First-principles data

Calculations on tetragonal Mg2InGa9 (space group P4/mmm) with r2SCAN yield a resistivity times mean free path along worst axis of 10.1 ×10⁻¹⁶ Ω m².
Calculations on hexagonal BaAlSi (space group P63/mmc) with r2SCAN yield a resistivity times mean free path along worst axis of 54.9 ×10⁻¹⁶ Ω m².
With r2SCAN, we obtain for tetragonal Zr4CoBi2 (space group I4/mcm) a resistivity times mean free path along worst axis of 89.1 ×10⁻¹⁶ Ω m².
With r2SCAN, we obtain for LaNi4Cu (space group Cmmm) a resistivity times mean free path along worst axis of 19.0 ×10⁻¹⁶ Ω m² and a spin polarisation of current of 12 %.
With r2SCAN, we obtain for orthorhombic Sr2IrSi3 (space group Fmmm) a resistivity times mean free path along worst axis of 236 ×10⁻¹⁶ Ω m².
Calculations on Zr2Te3 (space group R-3) with r2SCAN+rVV10 yield a resistivity times mean free path along worst axis of 240 ×10⁻¹⁶ Ω m².
Calculations on orthorhombic WMoC2 (space group Pmm2) with r2SCAN yield a resistivity times mean free path along worst axis of 25.1 ×10⁻¹⁶ Ω m².
With r2SCAN, we obtain for monoclinic SrAuIn2 (space group P21/m) a resistivity times mean free path along worst axis of 41.6 ×10⁻¹⁶ Ω m².